Simulation summary

- orthorhombic ScPb2NbO6 (scandium lead niobium oxide) in No. 25, -1.6% uniaxial strain along [010]: DFT-PBEsol hole effective mass mh* harmonically averaged over directions 0.523 m_0, strain energy Es 1.970 meV per atom, uniaxial stress (tension positive) -2.746 GPa
- orthorhombic Pb3ZrTi2O9 (lead zirconium titanium oxide) in No. 65: DFT (LDA) hole effective mass mh* harmonically averaged over directions 0.448 m_0
- ZrSnHf2Si4O16 in Immm: RPBE hole effective mass mh* harmonically averaged over directions 1.642 m_0
- orthorhombic Na4SeSO8 in No. 22, -1.2% uniaxial strain along [100]: r2SCAN+D3(BJ) (remark: doubtful) hole effective mass mh* harmonically averaged over directions 4.542 m_0
- monoclinic Al2Ga2P3As in No. 8, +1% uniaxial strain along [001]: DFT-PBE hole effective mass mh* harmonically averaged over directions 0.290 m_0, strain energy Es 0.774 meV per atom, uniaxial stress (tension positive) 1.211 GPa
- rhombohedral GaAl3O6 (gallium aluminum oxide) in No. 146, +3.6% shear strain between [11-20] and [0001]: DFT-PBEsol (remark: doubtful) hole effective mass mh* harmonically averaged over directions 1.742 m_0
- cadmium chloride, atomically thin sheet: DFT-PBEsol hole effective mass mh* harmonically averaged over directions 1.004 m_0
- hexagonal WMoS4 (tungsten molybdenum sulfide) in No. 187, +1.5% biaxial strain in the (0001) plane: GFN1-xTB (tight binding) (remark: doubtful: it relaxed to a cell whose proportions differ from the given one's by over 8%) hole effective mass mh* harmonically averaged over directions 0.675 m_0, strain energy Es 5.030 meV per atom, average of the two in-plane principal stresses (tension taken as positive) 3.035 GPa
- MgCdSn2O4 in P4mm: DFT (r2SCAN) (remark: doubtful) hole effective mass mh* harmonically averaged over directions 1.873 m_0
- monoclinic YScTi2O7 (yttrium scandium titanium oxide) in No. 5: DFT-PBEsol hole effective mass mh* harmonically averaged over directions 1.633 m_0
- cubic CaZrO3 in Pm-3m, at 1.5 GPa: DFT-PBEsol (remark: doubtful) hole effective mass mh* harmonically averaged over directions 1.243 m_0
- tetragonal BiOCl in P4/nmm: r2SCAN+rVV10 hole effective mass mh* harmonically averaged over directions 1.035 m_0